AlB5N6 in R32 by GFN1-xTB (tight binding) → electron effective mass m* 1.25 m_e
open-framework Si (Si24), +1.5% biaxial strain parallel to (100) by r2SCAN+rVV10 (remark: doubtful) → electron effective mass m* 0.28 m_e; vs experimental value: unstrained Si (phase not stated): electron mass = 0.19 m_e (lowest value of the anisotropic mass)
indium gallium oxide (InGaO3) in Cm, (100) in-plane biaxial strain of +3%, no out-of-plane cell relaxation by PBE → electron effective mass m* 0.14 m_e
Mg5Se4Te in I-4m2 by r2SCAN → electron effective mass m* 0.22 m_e
lead titanium tin oxide (PbTi2SnO6) in P4mm, -1.5% biaxial strain parallel to (110) by r2SCAN (remark: doubtful) → electron effective mass m* 1.01 m_e
SnGeSi2O8 in P3m1 by PBE → electron effective mass m* 0.55 m_e
barium zirconium titanium oxide (Ba3ZrTi2O9) in Cmm2, +1.6% biaxial strain parallel to (100) by PBEsol → electron effective mass m* 0.64 m_e
palladium niobium sulfide (Pd3Nb2S8) in Pbam by PBEsol → electron effective mass m* 0.57 m_e